## Heusler LiAg$_{2}$Sn, In on the Sn site (In$_{Sn}$), sublattice concentration 1/8
PBE+rVV10L results
DOS within ~0.4 eV of E$_{F}$: 0.243 states/eV per atom